DFT results

TlScSe2 (space group R-3m) by HSE06 with spin-orbit coupling where it matters, at 300 K -> m*_DOS,h (HSE06) 0.28 m_e, density of states effective mass for electrons m_de with the HSE06 hybrid functional 1.86 m_e
LiZnInAsP (space group P3m1) by HSE06 hybrid DFT -> m*_DOS,h (HSE06) 0.45 m_e, density of states effective mass for electrons m_de with the HSE06 hybrid functional 0.12 m_e, p-type Fermi surface complexity factor calculated with the HSE06 hybrid functional 1.0, m_h* in the lightest direction (HSE06) 0.34 m_e, largest principal hole effective mass (HSE06) 1.59 m_e, minimum same-k energy spacing between the topmost valence band and the next near the valence band maximum in HSE06 0.13 eV
MgSi₄C₄ (space group R-3m) by HSE06 with spin-orbit coupling where it matters, at 300 K -> m*_DOS,h (HSE06) 1.95 m_e
NaCa₂SbO (space group P4/mmm) by HSE06 with spin-orbit coupling where it matters, at 300 K -> m*_DOS,h (HSE06) 0.34 m_e, density of states effective mass for electrons m_de with the HSE06 hybrid functional 0.26 m_e
3C-SiC by HSE06 with spin-orbit coupling where it matters, at 300 K -> m*_DOS,h (HSE06) 2.83 m_e
AgVO₃ (space group Fmmm) by HSE06 with spin-orbit coupling where it matters, at 300 K -> m*_DOS,h (HSE06) 1.86 m_e
BeGa₂O₄ (space group Pnma), carriers: holes by HSE06 with spin-orbit coupling where it matters, at 300 K -> m*_DOS,h (HSE06) 1.47 m_e
HgVO3 (space group P-1), carriers: holes by HSE06 with spin-orbit coupling where it matters, at 300 K -> m*_DOS,h (HSE06) 1.44 m_e